First-principles data

Within r²SCAN+rVV10, the band of the C-O stretch of O bonded to C and three Mo (one mode per cell) at the reacting site after the step W(CO)6 → W(CO)5* + CO* on pristine Mo(110) (1.1 nm² cell) (remark: not checked against measurements; the product may have lower forms) is found to have an integrated IR absorption intensity per cell, polarised along the surface normal of 0.1 km/mol.
Within transition-state theory on r²SCAN+rVV10, the reaction Se-Se + H2 → Se-H + H-Se of one molecule with one Se-Se bond in a-GeSe2 (at one 2.34 Å bond picked as typical, with the attacked Se bonded to 1 Se and 1 Ge, and the leaving Se to 1 Se and 1 Ge at an angle of 102° to the bond) (remark: not checked against measurements; a learned potential made the glass; other bonds change too; no tunnelling or back reaction) is found to have a pre-exponential factor including the ZPE term at 25 °C (log10 of the value in s⁻¹) of 13.0, a log10 of the rate constant in s⁻¹ from the pre-reaction complex at 400 °C of -1.1, a decadic logarithm of the rate in s⁻¹, normalised per bond, with the dissolved molecules in equilibrium with 1 bar of gas at 400 °C of -8.0, a pre-exponential factor including the ZPE term at 400 °C (log10 of the value in s⁻¹) of 12.6, a log10 of the rate constant in s⁻¹ from the pre-reaction complex at 900 °C of 4.6 and a decadic logarithm of the rate in s⁻¹, normalised per bond, with the dissolved molecules in equilibrium with 1 bar of gas at 900 °C of -1.6.
Within B3LYP-D4/C-PCM, the second transition state in the aqueous cleavage of the Ge-Ge bond of GeH2(OH)-GeH3 (a cluster model of germanium) by F⁻ with NH4⁺ (3 further explicit waters, etchant at 1 mol/L, its parts already together, associative path; at this point: Ge-Ge breaks) is found to have a Ge–Ge_LG distance (LG: leaving group) of 3.368 Å and a modulus of the imaginary frequency ω_i of 41 cm⁻¹.
The band of the O-H stretch of weakly hydrogen-bonded OH bonded to Si (4 modes per cell) at the reacting site before the step O-MoOCl3* + NH3 → O-MoOCl2(NH2)* + HCl (earlier: MoOCl4 binds at O-H and loses Cl as HCl) on α-cristobalite SiO2(101) with 4.9 single silanols per nm² (1.6 nm² cell) was studied in PBEsol, where its average length of the stretching bonds equals 0.977 Å.
a bilayer of GaSe-type Ga2SSe (S-Ga-Ga-Se from the bottom) on GaS in AbbA BaaB stacking (sites lettered from the bottom, anions in capitals, strained to a common lattice) was studied in HSE06 on r²SCAN+rVV10 geometries (remark: not checked against measurements), where its VBM relative to the vacuum level above (at 0.14 of the way from Γ to K) equals -6.230 eV, its layer-resolved VBM weight (layer 1, numbered bottom to top) equals 51 %, its layer-resolved VBM weight (layer 2, numbered bottom to top) equals 49 %, its conduction band edge at M with respect to the vacuum level above the slab equals -3.457 eV, its CBM weight on layer 1 from the bottom equals 61 % and its CBM weight on layer 2 from the bottom equals 39 %.
The Ga recoil in GaN [P63mc] (wurtzite structure, bonded to 4 N, 192-atom cell at 0 K, kicked along [-0.73 1 -0.27 -0.28], 43° from pointing at a bonded neighbour, on a line that passes 1.0 Å from the N atom 3.6 Å ahead, one trajectory after a recoil of 61.6 eV) was studied in r²SCAN molecular dynamics, where its instantaneous KE of the primary recoil (t = 5.17 fs) equals 57.52 eV, its instantaneous KE of the primary recoil (t = 7.8 fs) equals 53.56 eV, its instantaneous KE of the primary recoil (t = 11.43 fs) equals 48.84 eV, its instantaneous KE of the primary recoil (t = 17.21 fs) equals 38.60 eV, its instantaneous KE of the primary recoil (t = 25.97 fs) equals 19.06 eV and its instantaneous KE of the primary recoil (t = 38.97 fs) equals 4.57 eV.
An O atom (bonded to 3 In and 1 Zn; 3.67 Å from the defect) at an O vacancy (charge +2; the missing O was bonded to 3 In; nearest metals In at 1.8 Å, In at 2.4 Å, In at 2.5 Å, In at 3.2 Å and In at 3.3 Å) in amorphous oxide with a metal composition of In:Ga:Zn = 10:1:1 was studied in r2SCAN (remark: not checked against measurements; a learned potential made the glass; without the cell's charged background, about 0.2 eV higher per unit of positive charge; with the core hole its sign may differ), where its O 1s XPS binding energy shift (initial-state approximation) referenced to the mean of all O sites in the defect-free film equals 0.29 eV and its ΔE_B(O 1s, initial state) with respect to the same site in the defect-free cell equals -0.21 eV.
Within optB86b-vdW on r²SCAN geometries, a Be-on-C substitution in TiC [Fm-3m] (rich limits set by the pure elements or spontaneous vacancies, ignoring other compounds) (remark: not checked against measurements) is found to have a defect formation energy of dissolved Be, Ti-rich chemical potentials, bulk Be reference of 1.95 eV and a defect formation energy of dissolved Be, C-rich chemical potentials, bulk Be reference of 2.81 eV.